Computed values

intermetallic HfIrSn (F-43m) | r2SCAN | D(E) averaged from about 0.2 eV below to about 0.2 eV above E_F 1.205 states/eV per atom | average Fermi velocity 2.843 10⁵ m/s | energy per atom referenced to the P-62m structure -46.00 meV atom⁻¹
IrNiPd4 (Amm2) | r2SCAN (remark: doubtful: two programs disagree under PBEsol) | magnetic moment per atom 0.52 μB per atom